| Compound | Symmetry | System | Functional | Result |
|---|---|---|---|---|
| orthorhombic MoW3O12 | Pmm2 | - | DFT (r2SCAN) | formation energy -2.25 eV per atom |
| monoclinic AgSbS16F6 | C2/c | at 0.5 GPa | DFT (LDA) | hole mass (harmonic mean over directions) 2.283 m_e |
| CaWMnP2 | I-4m2 | -2% uniaxial strain along [100] | PBEsol+DMFT | largest lasting moment of a d shell in the paramagnet 2.202 μB; largest instantaneous moment of a d shell 2.699 μB |
| MnRu5Ga4 | P4/mmm | on the lattice of MnCo5Ga4 | DFT (r2SCAN) | magnetic moment 0.20 μB per atom |